DFT results

compound & symmetry & system & theory & remark & result \\
\hline
hafnium(IV) oxide & Pca2$_{1}$ & N$_{\mathrm{O}}$-Si$_{\mathrm{Hf}}$ pair, charge -1, at a 4-fold site of O, C1 symmetry, atom: the defect's N, with 1 Si, 3 Hf and 2 O as neighbours & r2SCAN meta-GGA & the structure may be metastable in r2SCAN & Einstein frequency along the stiffest axis (all other atoms fixed) 749 1/cm; Einstein wavenumber along the intermediate principal axis (all other atoms fixed) 537 1/cm; single-atom vibrational frequency in the softest direction with all other atoms frozen 479 1/cm \\
Zr(NMe2)4 adsorbed on α-cristobalite SiO2(101) with 4.9 F per nm² & - & coverage 0.61 per nm², intact & r²SCAN+rVV10 & at best metastable, as a reacted form is lower in r2SCAN+rVV10 & total Bader charge summed over the adsorbate atoms, net of nuclear charge 0.11 e; adsorption-induced vacuum level shift -0.94 eV \\